Simulation summary

According to r2SCAN+rVV10, BaMnPF (P4/nmm) has a net magnetization of 0.00 μB per atom.
At the r²SCAN level, a (100)-oriented Mn4Fe3Al surface (C2/m) shows a surface energy γ of 2.03 J/m².